We ran PBEsol+D3 on Ga2TeSe (P3m1) (remark: doubtful: the gap is so narrow that the bands may be inverted) and found that its me* is 0.07 m0.
We ran PBE on a two-dimensional (2D) nanosheet of AlIn₄GaTe₃Se₃ (-0.75% biaxial strain in its plane) and found that its me* is 0.15 m0.
When triclinic Mg₄SnGeSi₂O₁₂ (P1, #1) (+2% biaxial strain in the (100) plane, other dimensions held) is calculated with LDA, the me* is 0.46 m0.
We ran r2SCAN on Pb5STe4 (I4/mmm) (+1.5% biaxial strain in the (001) plane) and found that its me* is 0.25 m0.
We ran PBE on orthorhombic Pb₂BiNbO₆ (Pmm2, #25) (on the lattice of Ba2BiNbO6) and found that its me* is 0.46 m0.
We ran GLLB-SC on trigonal InGa₃Se₃S (P3m1, #156) and found that its me* is 0.18 m0.
When trigonal In₅Ga₃Te₈ (P3m1, #156) is calculated with r²SCAN+D3(BJ) (remark: doubtful), the me* is 0.11 m0.
We ran PBEsol on cubic PbTiO₃ (Pm3̄m, #221) (on the lattice of PbZrO3) (remark: doubtful) and found that its me* is 0.75 m0.
We ran PBEsol on KBiZr2O6 (P4/mmm) and found that its me* is 0.44 m0.
We ran rev-vdW-DF2 on monoclinic Sn₃PtSe₈ (C2/m, #12) (+0.5% biaxial strain in the (001) plane) and found that its me* is 0.35 m0.
We ran PBEsol on rhombohedral PbCdSe₂ (R3̄m, #166) (+3% biaxial strain in the (0001) plane, other dimensions held) (remark: doubtful: the gap is so narrow that the bands may be inverted) and found that its me* is 0.18 m0.
We ran PBEsol on rhombohedral CdZnTe₂ (R3m, #160) (+3.38% shear strain between [1-100] and [11-20]) and found that its me* is 0.07 m0.
When tetragonal Zr₂GeSiO₈ (I4̄, #82) (-3.6% uniaxial strain along [001]) is calculated with PBE (remark: doubtful), the me* is 1.69 m0.
Experimentally, Si3N4 (amorphous) has an electron mass of 0.5 m_e (film, approximate value). We ran rSCAN on beta-Si3N4 (P63/m) and found that its me* is 0.50 m0.
We ran PBE on Sr2TiSnO6 (Fm-3m) (+1% uniaxial strain along [110]) (remark: doubtful: the result may have an error that comes from the set-up or the analysis) and found that its me* is 2.65 m0.
When tetragonal Sr₂HfPbO₆ (P4/mmm, #123) is calculated with PBEsol, the me* is 0.22 m0.
We ran PBE+D3(BJ) on GeS₂-II (-0.5% biaxial strain in the (110) plane) and found that its me* is 0.71 m0.
When tetragonal HfZr₂TiO₈ (I4̄2m, #121) (+1.5% uniaxial strain along [110], other dimensions held) is calculated with r2SCAN (remark: doubtful), the me* is 2.87 m0.
When MgCd2SnO4 (Amm2) (+2% uniaxial strain along [010], other dimensions held) is calculated with LAK, the me* is 0.41 m0.
When a two-dimensional (2D) nanosheet of PtPdS₄ (+1.5% biaxial strain in its plane) is calculated with PBE, the me* is 0.39 m0.
When zinc blende SiGe is calculated with r2SCAN (remark: doubtful: the k-points may have missed a band edge, or a crossing of bands), the me* is 0.27 m0.
When orthorhombic YNbO₄ (Cmmm, #65) is calculated with PBEsol, the me* is 0.83 m0.
When monoclinic CdHg₅S₆ (C2, #5) is calculated with PBE, the me* is 0.47 m0.
When monoclinic GeSi₁₁ (Cm, #8) is calculated with optB88-vdW (remark: doubtful), the me* is 0.27 m0.